cobalt sulfide Co9S8 [I4/mmm, No. 139] by DFT (LDA) → average DOS within approximately ±0.4 eV of the Fermi level 0.403 states/eV per atom
ordered Zr0.5Ti0.5Si2 [Pmmn, No. 59] by DFT-r2SCAN → average DOS within approximately ±0.4 eV of the Fermi level 0.233 states/eV per atom
Mo-Al compound MoAl5 [P6322, No. 182] by DFT-PBE → average DOS within approximately ±0.4 eV of the Fermi level 0.199 states/eV per atom
Mg-Y-Ag compound MgYAg [P31m, No. 157], Zr_Y defect, 1-in-9 replacement by r²SCAN+D3(BJ)-ATM → average DOS within approximately ±0.4 eV of the Fermi level 0.802 states/eV per atom
C1 Hf1 N1 Nb1 [R3m, No. 160], Zr_Hf defect, Zr doping level: 25% by DFT-PBE → average DOS within approximately ±0.4 eV of the Fermi level 0.335 states/eV per atom
strontium hafnium ruthenium oxide Sr2HfRuO6 [I4/m, No. 87] by DFT (LDA) → average DOS within approximately ±0.4 eV of the Fermi level 0.338 states/eV per atom, spin polarization near EF -43.96 %, maximum local spin moment 1.026 μB
nickel platinum silicide Ni3PtSi4 [Pm, No. 6], Co_Ni defect (site 2 of 3), 1-in-12 replacement by r²SCAN+rVV10 → average DOS within approximately ±0.4 eV of the Fermi level 0.265 states/eV per atom
ordered Sn0.25Si1.25Ge0.5C [P3m1, No. 156], Ga_Si defect (site 3 of 5), Ga doping level: 5% by r²SCAN+D3(BJ)-ATM → average DOS within approximately ±0.4 eV of the Fermi level 0.088 states/eV per atom